Computed values

r2SCAN meta-GGA gives Li2TlMnBr6 (No. 2) a maximum site-projected spin moment of 3.939 μB.